Simulation summary

crystal, system, method, remark, shortest Cl-Cu distance [Å], Bader charge of the Cl solute [e], "expansion normal to the boundary, relative to the clean one [Å]"
Cl impurity in the coherent twin boundary (Σ3 [1-10](111) symmetric tilt) of FCC Cu, "occupying Cu lattice sites, 3.01 solutes per nm²", DFT-r2SCAN, the solute's site lies off the boundary plane, 2.53, -0.61, 0.17